Calculated properties

At the MACE-MPA-0 (machine-learned potential) level, Ta5Sc in C2/m, #12 shows a GH of 35.86 GPa, an isotropic Young's modulus in the Voigt–Reuss–Hill (VRH) scheme of 99.09 GPa, a VRH Poisson's ratio of 0.382, a longitudinal sound velocity vl (polycrystalline) of 3.660 km/s, a speed of sound (shear waves, polycrystal) of 1.601 km/s and a Debye temperature from elastic constants of 202.5 K.
At the PET-OMat-S (machine-learned potential) level, ErCuGe in P63/mmc shows a GH of 59.73 GPa, an isotropic Young's modulus in the Voigt–Reuss–Hill (VRH) scheme of 147.3 GPa, a second-order elastic constant C11 of 198.5 GPa, a second-order elastic constant C12 of 60.81 GPa, a second-order elastic constant C13 of 57.11 GPa and a second-order elastic constant C33 of 112.7 GPa.
At the SevenNet-0 (machine-learned potential) level, TiZrSr2O6 in C2/m, #12 shows a GH of 70.27 GPa, an isotropic Young's modulus in the Voigt–Reuss–Hill (VRH) scheme of 183.5 GPa, a VRH Poisson's ratio of 0.306, a longitudinal sound velocity vl (polycrystalline) of 7.002 km/s, a speed of sound (shear waves, polycrystal) of 3.705 km/s and a Debye temperature from elastic constants of 520.3 K.
According to rVV10, As4Te2S in R-3m, #166 has a GH of 24.48 GPa, an isotropic Young's modulus in the Voigt–Reuss–Hill (VRH) scheme of 61.32 GPa, a second-order elastic constant C11 of 102.9 GPa, a second-order elastic constant C12 of 28.15 GPa, a second-order elastic constant C13 of 28.17 GPa and a second-order elastic constant C33 of 38.96 GPa.
According to MACE-MPA-0 (machine-learned potential), Al3Fe2 in P-3m1, #164 (remark: not the ground state) has a GH of 49.93 GPa, an isotropic Young's modulus in the Voigt–Reuss–Hill (VRH) scheme of 130.6 GPa, a second-order elastic constant C11 of 180.2 GPa, a second-order elastic constant C12 of 102.3 GPa, a second-order elastic constant C13 of 50.54 GPa and a second-order elastic constant C33 of 253.7 GPa.
At the PBEsol level, Sr2BiSbO6 in C2/m shows a GH of 46.80 GPa, an isotropic Young's modulus in the Voigt–Reuss–Hill (VRH) scheme of 125.5 GPa, a VRH Poisson's ratio of 0.341, a longitudinal sound velocity vl (polycrystalline) of 5.345 km/s and a speed of sound (shear waves, polycrystal) of 2.626 km/s.
At the SevenNet-0 (machine-learned potential) level, CuCaSrO2F2 in Cmcm, #63 shows a GH of 44.39 GPa, an isotropic Young's modulus in the Voigt–Reuss–Hill (VRH) scheme of 114.7 GPa, a VRH Poisson's ratio of 0.292, a longitudinal sound velocity vl (polycrystalline) of 5.815 km/s, a speed of sound (shear waves, polycrystal) of 3.154 km/s and a Debye temperature from elastic constants of 435.9 K.
At the SevenNet-l3i5 (machine-learned potential) level, NiCo2W in I-4m2, #119 shows a GH of 98.80 GPa, an isotropic Young's modulus in the Voigt–Reuss–Hill (VRH) scheme of 264.4 GPa, a second-order elastic constant C11 of 329.3 GPa, a second-order elastic constant C12 of 270.7 GPa, a second-order elastic constant C13 of 219.1 GPa and a second-order elastic constant C33 of 373.1 GPa.
At the PET-OMat-S (machine-learned potential) level, Cu2HgSnS2Te2 in C2 shows a GH of 21.17 GPa, an isotropic Young's modulus in the Voigt–Reuss–Hill (VRH) scheme of 55.80 GPa, a VRH Poisson's ratio of 0.318, a longitudinal sound velocity vl (polycrystalline) of 3.615 km/s, a speed of sound (shear waves, polycrystal) of 1.867 km/s and a Debye temperature from elastic constants of 209.6 K.
According to PBEsol, WAs in P4/nmm, #129 (remark: doubtful: differences from other cells or methods may come from unequal k-meshes, smearings or other settings) has a GH of 107.0 GPa, an isotropic Young's modulus in the Voigt–Reuss–Hill (VRH) scheme of 273.2 GPa, a second-order elastic constant C11 of 381.2 GPa, a second-order elastic constant C12 of 165.7 GPa, a second-order elastic constant C13 of 125.4 GPa and a second-order elastic constant C33 of 274.9 GPa.
At the SevenNet-0 (machine-learned potential) level, Cu2Cr3TaS8 in R-3m (remark: not the ground state) shows a GH of 33.05 GPa, an isotropic Young's modulus in the Voigt–Reuss–Hill (VRH) scheme of 88.46 GPa, a second-order elastic constant C11 of 142.2 GPa, a second-order elastic constant C12 of 73.61 GPa, a second-order elastic constant C13 of 64.21 GPa and a second-order elastic constant C33 of 133.1 GPa.
At the PET-OMat-S (machine-learned potential) level, HfCrNi6 in Pmm2 shows a GH of 79.50 GPa, an isotropic Young's modulus in the Voigt–Reuss–Hill (VRH) scheme of 208.2 GPa, a highest Γ-point phonon frequency of the simulation cell of 281.1 cm^-1, a VRH Poisson's ratio of 0.310, a longitudinal sound velocity vl (polycrystalline) of 5.326 km/s and a speed of sound (shear waves, polycrystal) of 2.797 km/s.
At the PET-OMat-S (machine-learned potential) level, Al6AgRhRu2 in Amm2, #38 shows a GH of 70.24 GPa, an isotropic Young's modulus in the Voigt–Reuss–Hill (VRH) scheme of 182.3 GPa, a VRH Poisson's ratio of 0.298, a longitudinal sound velocity vl (polycrystalline) of 6.066 km/s, a speed of sound (shear waves, polycrystal) of 3.254 km/s and a Debye temperature from elastic constants of 444.8 K.
At the PET-OMAD-S (machine-learned potential) level, ZnAu2GeS4 in Pmn2_1, #31 shows a GH of 18.70 GPa, an isotropic Young's modulus in the Voigt–Reuss–Hill (VRH) scheme of 48.57 GPa, a VRH Poisson's ratio of 0.299, a longitudinal sound velocity vl (polycrystalline) of 3.137 km/s, a speed of sound (shear waves, polycrystal) of 1.681 km/s and a Debye temperature from elastic constants of 203.5 K.
According to PET-OMat-S (machine-learned potential), RhIrMnV in Pmmm, #47 has a GH of 121.1 GPa, an isotropic Young's modulus in the Voigt–Reuss–Hill (VRH) scheme of 303.5 GPa, a VRH Poisson's ratio of 0.253, a longitudinal sound velocity vl (polycrystalline) of 5.431 km/s, a speed of sound (shear waves, polycrystal) of 3.124 km/s and a Debye temperature from elastic constants of 434.8 K.
According to SevenNet-l3i5 (machine-learned potential), GaNa2BO4 in I-4, #82 has a GH of 46.64 GPa, an isotropic Young's modulus in the Voigt–Reuss–Hill (VRH) scheme of 120.7 GPa, a second-order elastic constant C11 of 202.3 GPa, a second-order elastic constant C12 of 46.76 GPa, a second-order elastic constant C13 of 81.25 GPa and a second-order elastic constant C33 of 96.92 GPa.
According to PET-OMat-S (machine-learned potential), Mn4Co8Sn3Si in R-3m has a GH of 85.90 GPa, an isotropic Young's modulus in the Voigt–Reuss–Hill (VRH) scheme of 222.7 GPa, a second-order elastic constant C11 of 318.4 GPa, a second-order elastic constant C12 of 124.4 GPa, a second-order elastic constant C13 of 107.2 GPa and a second-order elastic constant C33 of 326.9 GPa.
According to PBEsol, Ir7Mo in P-6m2, #187 (on the lattice of MoCo7) has a GH of 438.8 GPa, an isotropic Young's modulus in the Voigt–Reuss–Hill (VRH) scheme of 1174 GPa, a second-order elastic constant C11 of 1860 GPa, a second-order elastic constant C12 of 855.1 GPa, a second-order elastic constant C13 of 840.5 GPa and a second-order elastic constant C33 of 2066 GPa.
At the MACE-MPA-0 (machine-learned potential) level, Zn2Co4HfGe in P4/mmm, #123 (on the lattice of HfRu4Zn2Ge) shows a GH of 33.88 GPa, an isotropic Young's modulus in the Voigt–Reuss–Hill (VRH) scheme of 88.36 GPa, a second-order elastic constant C11 of 137.9 GPa, a second-order elastic constant C12 of 22.94 GPa, a second-order elastic constant C13 of 67.02 GPa and a second-order elastic constant C33 of 87.57 GPa.
According to PET-OMat-S (machine-learned potential), Cd2Cu2Pd in R-3m, #166 has a GH of 13.44 GPa, an isotropic Young's modulus in the Voigt–Reuss–Hill (VRH) scheme of 38.59 GPa, a second-order elastic constant C11 of 154.9 GPa, a second-order elastic constant C12 of 86.19 GPa, a second-order elastic constant C13 of 76.17 GPa and a second-order elastic constant C33 of 124.9 GPa.
According to MACE-MPA-0 (machine-learned potential), PbGe5 in P2_1/m, #11 has a GH of 24.73 GPa, an isotropic Young's modulus in the Voigt–Reuss–Hill (VRH) scheme of 64.43 GPa, a VRH Poisson's ratio of 0.303, a longitudinal sound velocity vl (polycrystalline) of 3.795 km/s, a speed of sound (shear waves, polycrystal) of 2.019 km/s and a Debye temperature from elastic constants of 226.7 K.
According to PET-OMat-S (machine-learned potential), Mo2Pd2GeSi in Pmc21 has a GH of 71.97 GPa, an isotropic Young's modulus in the Voigt–Reuss–Hill (VRH) scheme of 191.9 GPa, a VRH Poisson's ratio of 0.333, a longitudinal sound velocity vl (polycrystalline) of 5.542 km/s, a speed of sound (shear waves, polycrystal) of 2.771 km/s and a Debye temperature from elastic constants of 375.9 K.
According to r2SCAN, AlYZn2 in Fm-3m (remark: doubtful: differences from other cells or methods may come from unequal k-meshes, smearings or other settings) has a GH of 22.07 GPa, an isotropic Young's modulus in the Voigt–Reuss–Hill (VRH) scheme of 60.65 GPa, a second-order elastic constant C11 of 113.0 GPa, a second-order elastic constant C12 of 63.77 GPa and a second-order elastic constant C44 of 20.52 GPa.
At the PET-OMat-S+D3(BJ) (machine-learned potential) level, BeCuGaSe3 in Cc shows a GH of 34.00 GPa, an isotropic Young's modulus in the Voigt–Reuss–Hill (VRH) scheme of 88.11 GPa, a highest Γ-point phonon frequency of the simulation cell of 519.6 cm^-1, a ΔE relative to the Cm ordered structure (71% unlike pairs) of -0.741 meV per atom, a VRH Poisson's ratio of 0.296 and a longitudinal sound velocity vl (polycrystalline) of 4.712 km/s.